crystal  symmetry  system  theory  remark  result
Ti₄MnRh₃  P4/mmm  substitutional iridium impurity at the rhodium site (next to 1 Mn, 5 Rh and 8 Ti), 1-in-12 replacement  r²SCAN  -  unit-cell edge length a 2.984 Å; c 12.81 Å; mean dopant–neighbour distance over the 14 closest atoms 2.838 Å; relative variation of the volume per atom 0.117 %
ordered BaSn₀.₅Ge₀.₅  Amm2  -  LDA  -  lowest ω_opt(Γ) (< 0 if imaginary) 64.34 cm^-1
Sc₄ZrRh₅(110) surface  P4/mmm  t_film = 4.5 Å  GGA-PBEsol  doubtful  electronic density of states near the Fermi level (within about 0.2 eV) 0.650 states/eV per atom
Cr₈Ru₅  -  (101̄1)-cut slab, roughly 8 Å in thickness, outermost Cr sites occupied by Fe  r²SCAN  doubtful  electron work function 4.39 eV
RuPt₃(110) surface  P4/mmm  t_film = 5.8 Å  r²SCAN  -  mean distance to the closest neighbouring atom 2.667 Å; height difference between the highest and lowest nuclei in the film 3.833 Å; shortest interatomic distance d_min 2.625 Å
CrMo₂CN₂(112̄0) surface  P6̄m2  t_film = 7.0 Å  HSE  doubtful: it includes the strain energy of another functional's geometry  specific surface energy 2.64 J/m²
V2Ir3Al  P4/mmm  (110) surface, 5.9 Å film  r²SCAN  -  specific surface energy 2.92 J/m²
SrCa₂Ga₉  R3̄m  -  HSE  -  calculated VBM–CBM gap 0.00 eV
RhCu₃  I4/mmm  -  PBEsol+DMFT  -  maximum long-time d-shell magnetic moment in the paramagnetic phase 0.140 μB; largest instantaneous d-electron local moment 1.114 μB; mass enhancement m*/m 1.153
Ti5Co6Cu  Immm  (001) surface, 12.1 Å film  PET-OMat-S (machine-learned potential)  -  specific surface energy 2.00 J/m²
HfTi2SnS8  C2/m  -  HSE  -  electronic density of states near the Fermi level (within about 0.4 eV) 0.042 states/eV per atom
BaLaZnNbO₆  P1  substitutional fluorine impurity at the oxygen site (site 3 of 6), 1-in-24 replacement  HSE  -  net μ_spin per cell 1 μB; largest local spin magnetic moment μ_spin 0.508 μB